Calculated properties

Y2NbPt9 (space group P4/mmm) | r²SCAN | free-carrier plasma energy without interband screening: 3.15 eV | unscreened plasma energy (minimum over polarisation directions): 3.04 eV | lowest-energy plasmon: 12.89 eV | total solar absorptance of an opaque surface: 43 % | daylight transmittance of a 10 nm film: 11 % | width of the hyperbolic frequency range: 0.00 eV
cubic RhGaSb (space group F-43m, cubic) | r²SCAN | free-carrier plasma energy without interband screening: 6.13 eV | lowest-energy plasmon: 17.10 eV | −ε′/ε″ (633 nm): 0.03 | total solar absorptance of an opaque surface: 39 % | daylight transmittance of a 10 nm film: 29 % | average imaginary part of the interband relative permittivity (800–2500 nm): 19
tetragonal Ca4YS5 (space group I4/mmm, tetragonal) | r²SCAN | free-carrier plasma energy without interband screening: 2.69 eV | unscreened plasma energy (minimum over polarisation directions): 0.85 eV | lowest-energy plasmon: 1.43 eV | interband absorption edge: 3.79 eV | above-plasmon transparency window width: 2.36 eV | total solar absorptance of an opaque surface: 70 %
Sc3Ni2Ga (space group P4/mmm) | r²SCAN | free-carrier plasma energy without interband screening: 4.93 eV | unscreened plasma energy (minimum over polarisation directions): 4.00 eV | lowest-energy plasmon: 13.73 eV | total solar absorptance of an opaque surface: 46 % | daylight transmittance of a 10 nm film: 34 % | width of the hyperbolic frequency range: 0.00 eV
monoclinic LaRh2As2 (space group C2/m, monoclinic) | r²SCAN | free-carrier plasma energy without interband screening: 3.82 eV | unscreened plasma energy (minimum over polarisation directions): 3.41 eV | lowest-energy plasmon: 12.88 eV | total solar absorptance of an opaque surface: 50 % | daylight transmittance of a 10 nm film: 32 % | width of the hyperbolic frequency range: 0.00 eV
tetragonal La2Pt3AuZn4 (space group P-4m2, tetragonal) | r²SCAN | free-carrier plasma energy without interband screening: 4.71 eV | unscreened plasma energy (minimum over polarisation directions): 3.66 eV | lowest-energy plasmon: 10.89 eV | −ε′/ε″ (633 nm): 0.60 | total solar absorptance of an opaque surface: 36 % | daylight transmittance of a 10 nm film: 36 %
tetragonal ordered SnAs0.8P0.2 (space group I4/mmm, tetragonal) | r²SCAN | free-carrier plasma energy without interband screening: 8.40 eV | unscreened plasma energy (minimum over polarisation directions): 7.90 eV | lowest-energy plasmon: 16.10 eV | −ε′/ε″ (633 nm): 0.18 | total solar absorptance of an opaque surface: 26 % | daylight transmittance of a 10 nm film: 9 %
Sc4Mg5Hf (space group P4/mmm) | r²SCAN | free-carrier plasma energy without interband screening: 3.11 eV | unscreened plasma energy (minimum over polarisation directions): 2.41 eV | lowest-energy plasmon: 12.16 eV | −ε′/ε″ (633 nm): 0.12 | total solar absorptance of an opaque surface: 42 % | daylight transmittance of a 10 nm film: 24 %
Pd14AgSn (space group P4/mmm) | r²SCAN | free-carrier plasma energy without interband screening: 4.38 eV | unscreened plasma energy (minimum over polarisation directions): 3.94 eV | −ε′/ε″ (633 nm): 0.72 | total solar absorptance of an opaque surface: 29 % | daylight transmittance of a 10 nm film: 25 % | width of the hyperbolic frequency range: 0.00 eV
ThMgGe2 (space group I4/mmm) | r²SCAN | free-carrier plasma energy without interband screening: 2.18 eV | unscreened plasma energy (minimum over polarisation directions): 0.92 eV | lowest-energy plasmon: 14.68 eV | total solar absorptance of an opaque surface: 45 % | daylight transmittance of a 10 nm film: 19 % | width of the hyperbolic frequency range: 0.00 eV
monoclinic Pd8Ga2P (space group C2/m, monoclinic) | r²SCAN | free-carrier plasma energy without interband screening: 3.55 eV | unscreened plasma energy (minimum over polarisation directions): 2.82 eV | −ε′/ε″ (633 nm): 0.21 | total solar absorptance of an opaque surface: 40 % | daylight transmittance of a 10 nm film: 27 % | width of the hyperbolic frequency range: 0.00 eV
NiP3 (space group Im-3) | r²SCAN | free-carrier plasma energy without interband screening: 2.66 eV | total solar absorptance of an opaque surface: 50 % | daylight transmittance of a 10 nm film: 18 % | average imaginary part of the interband relative permittivity (800–2500 nm): 24
La5Cu4GaAl15 (space group I4mm) | r²SCAN | free-carrier plasma energy without interband screening: 3.16 eV | unscreened plasma energy (minimum over polarisation directions): 1.84 eV | lowest-energy plasmon: 13.56 eV | −ε′/ε″ (633 nm): 0.12 | total solar absorptance of an opaque surface: 38 % | daylight transmittance of a 10 nm film: 19 %
tetragonal In2Ga (space group I4/mcm, tetragonal) | r²SCAN | free-carrier plasma energy without interband screening: 8.71 eV | unscreened plasma energy (minimum over polarisation directions): 8.62 eV | lowest-energy plasmon: 11.69 eV | −ε′/ε″ (633 nm): 2.1 | total solar absorptance of an opaque surface: 12 % | daylight transmittance of a 10 nm film: 12 %
hexagonal Ir3Zn4 (space group P63/m, hexagonal) | r²SCAN | free-carrier plasma energy without interband screening: 3.55 eV | unscreened plasma energy (minimum over polarisation directions): 3.09 eV | lowest-energy plasmon: 16.76 eV | −ε′/ε″ (633 nm): 0.02 | total solar absorptance of an opaque surface: 39 % | daylight transmittance of a 10 nm film: 16 %
orthorhombic Ti6NbRh5 (space group Immm, orthorhombic) | r²SCAN | free-carrier plasma energy without interband screening: 3.71 eV | unscreened plasma energy (minimum over polarisation directions): 2.96 eV | lowest-energy plasmon: 11.75 eV | −ε′/ε″ (633 nm): 0.16 | total solar absorptance of an opaque surface: 38 % | daylight transmittance of a 10 nm film: 17 %
orthorhombic La3Ag3In8 (space group Immm, orthorhombic) | r²SCAN | free-carrier plasma energy without interband screening: 2.35 eV | unscreened plasma energy (minimum over polarisation directions): 1.93 eV | lowest-energy plasmon: 11.33 eV | −ε′/ε″ (633 nm): 0.16 | total solar absorptance of an opaque surface: 38 % | daylight transmittance of a 10 nm film: 19 %
orthorhombic Fe3Co5 (space group Fmmm, orthorhombic) | r²SCAN | free-carrier plasma energy without interband screening: 7.43 eV | lowest-energy plasmon: 6.88 eV | −ε′/ε″ (633 nm): 0.10 | total solar absorptance of an opaque surface: 34 % | daylight transmittance of a 10 nm film: 24 % | width of the hyperbolic frequency range: 0.00 eV
cubic RhPdPtSn (space group F-43m, cubic) | r²SCAN | free-carrier plasma energy without interband screening: 4.91 eV | lowest-energy plasmon: 17.15 eV | −ε′/ε″ (633 nm): 0.04 | total solar absorptance of an opaque surface: 41 % | daylight transmittance of a 10 nm film: 25 % | average imaginary part of the interband relative permittivity (800–2500 nm): 36
tetragonal Ca2Pt4GeAs3 (space group P-4m2, tetragonal) | r²SCAN | free-carrier plasma energy without interband screening: 4.27 eV | unscreened plasma energy (minimum over polarisation directions): 3.62 eV | lowest-energy plasmon: 15.00 eV | −ε′/ε″ (633 nm): 0.47 | total solar absorptance of an opaque surface: 43 % | daylight transmittance of a 10 nm film: 42 %
orthorhombic PdPt3Ga2 (space group Pmc21, orthorhombic) | r²SCAN | free-carrier plasma energy without interband screening: 4.22 eV | unscreened plasma energy (minimum over polarisation directions): 3.40 eV | lowest-energy plasmon: 20.24 eV | −ε′/ε″ (633 nm): 0.30 | total solar absorptance of an opaque surface: 39 % | daylight transmittance of a 10 nm film: 24 %
tetragonal Hf2ZrPd2 (space group P4/mbm, tetragonal) | r²SCAN | free-carrier plasma energy without interband screening: 2.56 eV | unscreened plasma energy (minimum over polarisation directions): 2.31 eV | lowest-energy plasmon: 14.41 eV | −ε′/ε″ (633 nm): 0.36 | total solar absorptance of an opaque surface: 38 % | daylight transmittance of a 10 nm film: 25 %
tetragonal LaAuGa5 (space group P4/mmm, tetragonal) | r²SCAN | free-carrier plasma energy without interband screening: 5.40 eV | unscreened plasma energy (minimum over polarisation directions): 4.14 eV | lowest-energy plasmon: 13.63 eV | −ε′/ε″ (633 nm): 0.34 | total solar absorptance of an opaque surface: 30 % | daylight transmittance of a 10 nm film: 16 %
tetragonal NdOs4B4 (space group P42/n, tetragonal) | r²SCAN | free-carrier plasma energy without interband screening: 2.02 eV | lowest-energy plasmon: 20.10 eV | total solar absorptance of an opaque surface: 52 % | daylight transmittance of a 10 nm film: 21 % | width of the hyperbolic frequency range: 0.00 eV | average imaginary part of the interband relative permittivity (800–2500 nm): 18
ScFe2BP (space group I4mm) | r²SCAN | free-carrier plasma energy without interband screening: 3.75 eV | unscreened plasma energy (minimum over polarisation directions): 3.30 eV | lowest-energy plasmon: 19.38 eV | total solar absorptance of an opaque surface: 46 % | daylight transmittance of a 10 nm film: 26 % | width of the hyperbolic frequency range: 0.00 eV
Ti5NbNi4 (space group P4/mmm) | r²SCAN | free-carrier plasma energy without interband screening: 3.72 eV | unscreened plasma energy (minimum over polarisation directions): 2.37 eV | lowest-energy plasmon: 16.19 eV | −ε′/ε″ (633 nm): 0.12 | total solar absorptance of an opaque surface: 39 % | daylight transmittance of a 10 nm film: 28 %
orthorhombic MgPt2Al2 (space group Pmmn, orthorhombic) | r²SCAN | free-carrier plasma energy without interband screening: 5.86 eV | unscreened plasma energy (minimum over polarisation directions): 5.19 eV | lowest-energy plasmon: 17.93 eV | −ε′/ε″ (633 nm): 1.1 | total solar absorptance of an opaque surface: 29 % | daylight transmittance of a 10 nm film: 40 %
orthorhombic Ti2VB4 (space group Immm, orthorhombic) | r²SCAN | free-carrier plasma energy without interband screening: 3.75 eV | unscreened plasma energy (minimum over polarisation directions): 3.12 eV | lowest-energy plasmon: 22.43 eV | total solar absorptance of an opaque surface: 45 % | daylight transmittance of a 10 nm film: 25 % | width of the hyperbolic frequency range: 0.00 eV
tetragonal Co2Ni9Zn (space group P4/mmm, tetragonal) | r²SCAN | free-carrier plasma energy without interband screening: 5.99 eV | unscreened plasma energy (minimum over polarisation directions): 5.58 eV | lowest-energy plasmon: 11.26 eV | −ε′/ε″ (633 nm): 0.53 | total solar absorptance of an opaque surface: 28 % | daylight transmittance of a 10 nm film: 18 %
rhombohedral Pt2AuSi4 (space group R-3m, rhombohedral) | r²SCAN | free-carrier plasma energy without interband screening: 5.43 eV | unscreened plasma energy (minimum over polarisation directions): 3.63 eV | lowest-energy plasmon: 18.72 eV | −ε′/ε″ (633 nm): 0.17 | total solar absorptance of an opaque surface: 41 % | daylight transmittance of a 10 nm film: 29 %
tetragonal CeMn2Si2 (space group I4/mmm, tetragonal) | r²SCAN | free-carrier plasma energy without interband screening: 2.20 eV | unscreened plasma energy (minimum over polarisation directions): 1.98 eV | lowest-energy plasmon: 15.34 eV | total solar absorptance of an opaque surface: 52 % | daylight transmittance of a 10 nm film: 23 % | width of the hyperbolic frequency range: 0.00 eV
orthorhombic SrPdIn (space group Pbcm, orthorhombic) | r²SCAN | free-carrier plasma energy without interband screening: 3.45 eV | unscreened plasma energy (minimum over polarisation directions): 1.61 eV | lowest-energy plasmon: 9.96 eV | −ε′/ε″ (633 nm): 0.54 | total solar absorptance of an opaque surface: 37 % | daylight transmittance of a 10 nm film: 33 %